o-trizirconium tetranitride was studied in r²SCAN+rVV10, where its density equals 6.34 g/cm³, its energy above competing phases equals -37 meV/atom and its cohesive energy equals 7.18 eV/atom. In experiments on Zr3N4 (cubic (c-Zr3N4), I-43d), the density is 7.15 g/cm³.
Within r²SCAN+rVV10, ordered VSe₁.₅S₀.₅ (P-6m2) is found to have a density of 5.17 g/cm³, an energy above competing phases of 32 meV/atom, a cohesive energy of 4.40 eV/atom and a states at Fermi level of 0.07 per eV per atom.
Within r2SCAN, NiPdGe (Pnma) is found to have a density of 9.82 g/cm³, an energy above competing phases of 26 meV/atom, a cohesive energy of 4.62 eV/atom and a states at Fermi level of 0.20 per eV per atom. Experiment gives NiPdGe (PbFCl type, P4/nmm) a density of 9.74 g/cm³ (X-ray density, X-ray diffraction).
Ga15PN16 (Im-3m) was studied in r²SCANh, where its density equals 7.22 g/cm³ and its energy above competing phases equals 565 meV/atom.
Within r2SCAN, InCu₂Ca (Pmma) is found to have a density of 6.12 g/cm³, an energy above competing phases of 28 meV/atom, a cohesive energy of 3.35 eV/atom and a states at Fermi level of 0.39 per eV per atom.
Within r2SCAN, DyTaO4 (P2/c) is found to have a density of 9.21 g/cm³ and an energy above competing phases of -67 meV/atom.
Ho(OH)2Br (P21/m) was studied in HSE06+D3, where its density equals 6.38 g/cm³ and its energy above competing phases equals -39 meV/atom.
Within r²SCAN+rVV10, In₃AsSe₃ (Cm) is found to have a density of 5.33 g/cm³, an energy above competing phases of 17 meV/atom and a cohesive energy of 3.28 eV/atom.